When tetragonal SrMnSbF in P4/nmm, #129 is calculated with DFT (r2SCAN), the magnetic moment is 0.0 μ_B/atom.

When Y2MgCu4Ge4 in Immm is calculated with DFT (r2SCAN), the magnetic moment is 0.0 μ_B/atom.

When Zr2VAl3 in R-3m is calculated with DFT (r2SCAN), the magnetic moment is 0.0 μ_B/atom.

We ran DFT (r2SCAN) on hexagonal La3Hg in P63/mmc, #194 (remark: the magnetic order is undecided) and found that its magnetic moment is 0.2 μ_B/atom.